Ni$_{3}$AuInBi (space group P3m1) was studied in PET-OMat-S (machine-learned potential), where its volume equals 16.0 Å³/atom.
Ag$_{3}$Cu$_{3}$Sb$_{2}$ (space group Pmm2) was studied in RPBE, where its density of states within about 0.2 eV of the Fermi level equals 0.268 states/eV per atom.
KLaTi$_{2}$O$_{6}$ (space group Amm2) (uniaxially strained by -1% along [001]) was studied in PBE, where its longest distance from Ti to its first shell of neighbours equals 2.056 Å and its mean transverse strain equals 0.155 %.
Within r2SCAN, trigonal Ge3SSeTe (space group P3m1) is found to have a theoretical band gap of 0.58 eV.